DFT results

Within SOGGA, ScMg4Se5(100) surface in I4/mmm (7.7 Å film) is found to have a density of states within about 0.2 eV of the Fermi energy of 0.457 states/eV per atom.
A neutral Rh vacancy in Cu2PtRh in P4/mmm (32-atom cell, from the pure elements) was studied in PET-OMat-S (machine-learned potential), where its formation energy equals 0.64 eV.
AlCo6Si in P4/mmm was studied in PBEsol+DMFT, where its largest long-lived d-shell local moment in the paramagnetic state equals 0.795 Bohr magnetons and its largest equal-time local magnetic moment of any d shell equals 1.566 Bohr magnetons.
Within LDA, a neutral F vacancy (4-fold site) in Li2BF5 in I41/amd (32-atom cell) is found to have a total magnetization of the cell of 1 Bohr magnetons and a maximum site-projected spin moment of 0.031 Bohr magnetons.
Bi2CaLi2Na2(11-20) surface in R-3m (4.9 Å film) was studied in PET-OMat-S (machine-learned potential), where its E_surf equals 0.41 J m⁻².
Se replacing As in Al6N5As in R3 (1 in 4) was studied in r2SCAN, where its lattice parameter a equals 5.635 Å, its cell length c equals 15.77 Å, its average distance from the dopant site to its 4 nearest neighbors equals 2.345 Å and its ΔV/V (per-atom volumes) equals 0.477 %.
Within MS1, Bi replacing Ta in C15 Laves phase V2Ta (12.5% Bi) is found to have a density of states within about 0.4 eV of the Fermi energy of 1.126 states/eV per atom.
Within PBEsol, PbK2SeTe in P21/m is found to have a cell volume per atom of 40.1 A^3/atom.
The neutral H interstitial in Zn3CuAu2Sc3 in P31m (27-atom cell, from the pure elements) was studied in PET-MAD-S 1.6 (machine-learned potential) (remark: doubtful: it relaxed to a cell whose proportions differ from the given one's by over 8%), where its formation energy equals -0.05 eV.
manganese(II) fluorosulfate (MnS2O6F2) in P-3 was studied in HSE06, where its theoretical largest E_g near the Fermi energy equals 6.111 eV, its theoretical gap between the highest occupied and lowest unoccupied levels equals 6.111 eV and its maximum site-projected spin moment equals 4.633 Bohr magnetons.
Bi replacing Sn (site 3 of 3) in ordered SnSSe0.75Te0.25 in Cm (1 in 8) was studied in PBEsol, where its ΔE_sub equals 0.79 eV.
Zn4Cu4Ca(101) surface in I4/m (3.8 Å film) was studied in HSE03 (remark: doubtful), where its density of states within about 0.2 eV of the Fermi energy equals 0.191 states/eV per atom.
Bi replacing Si in AlSiCN in P3m1 (1 in 18) was studied in TM (remark: doubtful: it includes the strain energy of another functional's geometry), where its ΔE_sub equals 6.78 eV.
A neutral Mg-on-La antisite in SrMgLaIn in F-43m (32-atom cell) was studied in PBEsol, where its average outward relaxation of the first-neighbor shell around the defect equals -0.117 Å and its maximum atomic displacement in the host lattice equals 0.176 Å.
Within HSE06, a two-dimensional crystal of PtCoSe4 in P2/m (1 layer) is found to have a workfunction of 6.06 eV.
Within r²SCAN+rVV10, In replacing Pd in CuPd3SrB in P6/mmm (1 in 18) is found to have a density of states within about 0.4 eV of the Fermi energy of 0.334 states/eV per atom.
Ag replacing vanadium in Ir3V in Pm-3m (1 in 8) was studied in rev-vdW-DF2 (remark: doubtful: it includes the strain energy of another functional's geometry), where its ΔE_sub equals 3.39 eV.
Within LDA, a two-dimensional crystal of HfTeSe4 in C2/m (2 layers) is found to have a harmonic mean of the directional hole effective masses of 0.204 m_e.
Within SCAN+rVV10, a two-dimensional crystal of CaPS3 in R-3 (1 layer) is found to have a CBM depth below vacuum of 3.88 eV.
Within r2SCAN, Ru3SrBa2O9 in R-3m (remark: doubtful: the cell and its end members may not have kept one structure) is found to have an excess enthalpy over a mechanical mixture of R-3m BaRuO3 and R-3m SrRuO3 of 3.716 meV/atom.
Pt replacing Sn in stannite-type CZTSe (1 in 4) was studied in HSE06, where its theoretical gap between the highest occupied and lowest unoccupied levels equals 0.000 eV.
Within HISS, Cu2Ge3O8(100) surface in C2/m (9.6 Å film) (remark: not the ground state) is found to have a maximum site-projected spin moment of 0.815 Bohr magnetons.
Within AM05, a neutral Mo vacancy (next to 2 Mo and 6 V) in Mo5V3 in Im-3m (32-atom cell) is found to have a density of states within about 0.4 eV of the Fermi energy of 0.816 states/eV per atom.
Within PBEsol, Mn replacing Ag in AgSrO2 in P4/mmm (1 in 8) is found to have a density of states within about 0.4 eV of the Fermi energy of 0.162 states/eV per atom, a spin polarisation of the electronic states near the Fermi level of 25.57 %, a total magnetization of the cell of 3.986 Bohr magnetons and a maximum site-projected spin moment of 3.080 Bohr magnetons.
ZrHf2Sc8(001) surface in P-1 (13.7 Å film) was studied in HSE06, where its density of states within about 0.2 eV of the Fermi energy equals 0.922 states/eV per atom.
Within PBEsol, Al3AgY3Ge2 in P31m is found to have a density of states within about 0.4 eV of the Fermi energy of 0.415 states/eV per atom.
Within SevenNet-0 (machine-learned potential), a neutral native Cl interstitial in MnCs3Cl5 in I4/mcm (36-atom cell, from the pure elements) is found to have a formation energy of -0.69 eV.
Within SevenNet-l3i5 (machine-learned potential), In replacing Al (site 2 of 2) in Al3Zr12Mg in P4/mmm (1 in 6) is found to have a ΔE_sub of 0.26 eV.
Within TASK, ordered NaCl0.8Br0.2 in C2/m (remark: doubtful) is found to have a harmonic mean of the directional hole effective masses of 1.931 m_e.
Within r2SCAN, Fe2VS4 in Cm (remark: doubtful: a missing or small moment may come from starting with too little spin, or none) is found to have a formation energy per atom of -0.64 eV atom⁻¹.
MoZr2Mg(110) surface in P4/mmm (7.2 Å film) was studied in r2SCAN, where its mean NN distance equals 2.845 Å, its distance between the top and bottom atomic planes of the slab equals 4.886 Å and its minimum distance between any two atoms equals 2.710 Å.
Cu replacing Al (next to 1 C and 3 N) in Al8C3N4 in R-3m (1 in 24) was studied in optPBE-vdW, where its density of states within about 0.4 eV of the Fermi energy equals 0.200 states/eV per atom, its spin polarisation of the electronic states near the Fermi level equals -17.63 %, its total magnetization of the cell equals 1.433 Bohr magnetons and its maximum site-projected spin moment equals 0.413 Bohr magnetons.